Calculated properties

We ran r²SCAN on Nb-doped InGaZnO4 (R3m, 25% of Zn sites substituted, 3.1×10²¹ cm⁻³) (crystal with Ga and Zn in separate layers, periodic array of neutral dopants, at the undoped r2SCAN lattice, no spin-orbit coupling) (remark: not checked against measurements; the valence band edge is ill-defined) and found that its shift due to doping of the lowest-energy majority-spin level arising from the splitting of the valence band maximum (VBM) is -2.238 eV, its spectral weight of the lowest majority-spin VBM-derived level is 8 %, its shift of the second-lowest majority-spin VBM-derived level upon doping is -1.090 eV, its majority-spin spectral weight of the second-lowest VBM sublevel is 18 %, its shift on doping of the third-lowest level into which the valence band edge splits (majority spin) is -0.910 eV and its spectral weight of the third-lowest level into which the valence band edge splits (majority spin) is 11 %. When 3C-SiC (F-43m) with Al on 3.7% of the C sites (1.8×10²¹ cm⁻³) (periodic array of neutral dopants, at the undoped r2SCAN lattice, no spin-orbit coupling) is calculated with LAK on r2SCAN geometries (remark: not checked against measurements; the valence band edge is ill-defined), the shift due to doping of the lowest-energy majority-spin level arising from the splitting of the valence band maximum (VBM) is -0.253 eV, the spectral weight of the lowest majority-spin VBM-derived level is 76 %, the shift of the second-lowest majority-spin VBM-derived level upon doping is 1.596 eV and the majority-spin spectral weight of the second-lowest VBM sublevel is 18 %. We ran LAK on r2SCAN geometries on N-doped diamond (Fd-3m) with [N] = 1.4×10²¹ cm⁻³ (0.781 at.% on C sites) (periodic array of neutral dopants, at the undoped r2SCAN lattice, site symmetry 3m, no spin-orbit coupling) (remark: not checked against measurements) and found that its ΔE on doping, lowest split VBM level (minority spin) is -0.046 eV, its spectral weight of the lowest sublevel of the split VB edge for minority spin is 66 %, its shift due to doping of the second-lowest minority-spin level arising from the splitting of the valence band maximum (VBM) is 0.109 eV and its spectral weight of the second-lowest minority-spin level derived from the valence-band edge is 31 %. We ran HSE06 on r2SCAN geometries on GaN (P63mc) at a doping level of 2.7×10²¹ cm⁻³ (6.25% substitution of N by Ge) (periodic array of neutral dopants, at the undoped r2SCAN lattice, no spin-orbit coupling) (remark: not checked against measurements; the valence band edge is ill-defined) and found that its shift due to doping of the lowest-energy majority-spin level arising from the splitting of the valence band maximum (VBM) is -0.166 eV, its spectral weight of the lowest majority-spin VBM-derived level is 66 %, its shift of the second-lowest majority-spin VBM-derived level upon doping is 2.066 eV and its majority-spin spectral weight of the second-lowest VBM sublevel is 19 %. We ran r²SCAN on ZnO (P63mc) at a doping level of 2.6×10²¹ cm⁻³ (6.25% substitution of Zn by In) (periodic array of neutral dopants, at the undoped r2SCAN lattice, no spin-orbit coupling) (remark: not checked against measurements) and found that its change in energy with doping of the lowest level arising from valence band edge splitting is -0.558 eV, its lowest-sublevel spectral weight of the split valence band edge Ev is 8 %, its energy of the second-lowest VBM-derived level in the doped crystal relative to the undoped VBM is -0.017 eV and its spectral weight of the second-lowest VBM-derived level is 85 %. When GaAs (F-43m) with Cd on 1.56% of the Ga sites (3.4×10²⁰ cm⁻³) (periodic array of neutral dopants, at the undoped r2SCAN lattice, no spin-orbit coupling) is calculated with r²SCAN (remark: not checked against measurements), the change in energy with doping of the lowest level arising from valence band edge splitting is -0.412 eV, the lowest-sublevel spectral weight of the split valence band edge Ev is 7 %, the energy of the second-lowest VBM-derived level in the doped crystal relative to the undoped VBM is 0.073 eV and the spectral weight of the second-lowest VBM-derived level is 92 %. When B-substituted 3C-SiC (F-43m) at a doping level of 3.0×10²¹ atoms/cm³ (6.25% of C lattice positions) (periodic array of neutral dopants, at the undoped r2SCAN lattice, no spin-orbit coupling) is calculated with HSE06 on r2SCAN geometries (remark: not checked against measurements), the change in energy with doping of the lowest level arising from valence band edge splitting is -0.636 eV, the lowest-sublevel spectral weight of the split valence band edge Ev is 26 %, the energy of the second-lowest VBM-derived level in the doped crystal relative to the undoped VBM is 0.589 eV and the spectral weight of the second-lowest VBM-derived level is 73 %. We ran r²SCAN on 3C-SiC (F-43m) with Bi on 1.56% of the C sites (7.6×10²⁰ cm⁻³) (periodic array of neutral dopants, at the undoped r2SCAN lattice, no spin-orbit coupling) (remark: not checked against measurements; the valence band edge is ill-defined) and found that its change in energy with doping of the lowest level arising from valence band edge splitting is -0.160 eV, its lowest-sublevel spectral weight of the split valence band edge Ev is 70 %, its energy of the second-lowest VBM-derived level in the doped crystal relative to the undoped VBM is 0.549 eV and its spectral weight of the second-lowest VBM-derived level is 25 %. When β-Ga2O3 (C2/m) with Tl on 8.33% of the Ga sites (3.2×10²¹ cm⁻³) (periodic array of neutral dopants, site beside 6 O, at the undoped r2SCAN lattice, site symmetry m, no spin-orbit coupling) is calculated with HSE06 on r2SCAN geometries (remark: not checked against measurements), the change in energy with doping of the lowest level arising from valence band edge splitting is -0.269 eV, the lowest-sublevel spectral weight of the split valence band edge Ev is 17 %, the energy of the second-lowest VBM-derived level in the doped crystal relative to the undoped VBM is 0.011 eV and the spectral weight of the second-lowest VBM-derived level is 70 %. When Ia-3 In2O3 with 9.5×10²⁰ Al atoms/cm³ occupying 3.12% of the In positions (periodic array of neutral dopants, site beside 6 O, at the undoped r2SCAN lattice, site symmetry -3, no spin-orbit coupling) is calculated with r²SCAN (remark: not checked against measurements; another form is close in energy, and other methods may prefer it), the change in energy with doping of the lowest level arising from valence band edge splitting is -0.232 eV, the lowest-sublevel spectral weight of the split valence band edge Ev is 7 %, the energy of the second-lowest VBM-derived level in the doped crystal relative to the undoped VBM is 0.032 eV and the spectral weight of the second-lowest VBM-derived level is 88 %. We ran r²SCAN on the 4H polytype of SiC (P6₃mc) with phosphorus substituted for 6.25% of its carbon atoms (3.0×10²¹ dopants per cm³) (periodic array of neutral dopants, site beside 4 Si (hexagonal), at the undoped r2SCAN lattice, site symmetry 3m, no spin-orbit coupling) (remark: not checked against measurements; another form is close in energy, and other methods may prefer it; its carriers are neither clearly free nor bound) and found that its change in energy with doping of the lowest level arising from valence band edge splitting is -0.421 eV, its lowest-sublevel spectral weight of the split valence band edge Ev is 31 %, its energy of the second-lowest VBM-derived level in the doped crystal relative to the undoped VBM is 0.325 eV and its spectral weight of the second-lowest VBM-derived level is 63 %. When hexagonal GaN (P63mc) in which Te substitutes for 1.39% of the N (dopant concentration 6.1×10²⁰ cm⁻³) (periodic array of neutral dopants, at the undoped r2SCAN lattice, no spin-orbit coupling) is calculated with TASK on r2SCAN geometries (remark: not checked against measurements), the change in energy with doping of the lowest level arising from valence band edge splitting is -0.165 eV, the lowest-sublevel spectral weight of the split valence band edge Ev is 12 %, the energy of the second-lowest VBM-derived level in the doped crystal relative to the undoped VBM is 0.065 eV and the spectral weight of the second-lowest VBM-derived level is 81 %.